Simulation summary

| Compound | System | Functional | Remark | Core-level N 1s binding energy (from the vacuum level, calibrated to one measured line) [eV] |
|---|---|---|---|---|
| amorphous Si3N4 with 4.3 F and 4.3 NH per nm² | surface N atom (bonded to 3 Si; 3.1 Å below the surface's top heavy atom) | r2SCAN ΔSCF on r2SCAN+rVV10 geometries | its lab check passed, but had no case like this; one small patch, and a learned potential made the glass; the surface is metastable, as it has a lower form | 402.11 |